Computed values

Li2TiGeO5 [Pmn21] by r²SCAN -> magnetization M 0.00 μB per atom
LuSCl [Pmmn] by r2SCAN+D4 -> magnetization M 0.00 μB per atom
PtAlP [F-43m] by r²SCAN -> magnetization M 0.00 μB per atom
Sr2Mg3Ag [R-3m] by GGA-PBE -> magnetization M 0.00 μB per atom
SrNb2WSe6 [P-62m] by r2SCAN+rVV10 -> magnetization M 0.00 μB per atom
Hg3V2O8 [P21/c] by r2SCAN+rVV10 -> magnetization M 0.00 μB per atom
BaSrMg2S4 [Cm] by r²SCAN -> magnetization M 0.00 μB per atom
indium bismuthide [P4/nmm] by GGA-PBEsol -> magnetization M 0.00 μB per atom
antimony tribromide [R-3] by HSE06+D3 -> magnetization M 0.00 μB per atom
Pt3Ga7 [Im-3m] by r²SCAN -> magnetization M 0.00 μB per atom
Rb2NaInF6 [Fm-3m] by r2SCAN+rVV10 -> magnetization M 0.00 μB per atom
In3Nb2MoS6 [P-62m] by rev-vdW-DF2 -> magnetization M 0.00 μB per atom
silver bromide [P-3m1] by vdW-DF-cx -> magnetization M 0.00 μB per atom
ammoniated mercury [Pmma] by r2SCAN+rVV10 -> magnetization M 0.00 μB per atom
Nd3Te4 [I4/mmm] by r²SCAN (remark: 4f moments left out) -> magnetization M 0.00 μB per atom
KBa2WO5(OH) [P1] by r²SCAN -> magnetization M 0.00 μB per atom